{"formula": "Ca2K2AsP", "sg": "P4mm, no. 99", "xc": "DFT-HSE06", "calculated electronic band gap [eV]": 2.3}
{"formula": "BaCuNiF7", "sg": "C2", "xc": "DFT-HSE06", "calculated electronic band gap [eV]": 1.9}